First-principles data

r2SCAN meta-GGA run on a-InGaZnO4 (cooling rate 3 K/ps), O atom (bonded to 1 In, 2 Ga and 1 Zn; 3.43 Å from the defect) at an O vacancy holding one H (charge -1; as H on metal; the missing O was bonded to 1 In, 1 Ga and 2 Zn; nearest metals Zn at 1.6 Å, Zn at 1.9 Å, Ga at 2.2 Å, In at 2.6 Å and Ga at 3.0 Å) (remark: not checked against measurements; a learned potential made the glass; metals trap two of the electrons, and in HSE06 such forms are almost never as stable as charge +1; without the cell's charged background, about 0.2 eV higher per unit of positive charge; with the core hole its sign may differ) finished: initial-state chemical shift of the O 1s binding energy from its mean in the defect-free film = 0.52 eV, initial-state chemical shift of the O 1s XPS binding energy from the same atom's defect-free value = 0.06 eV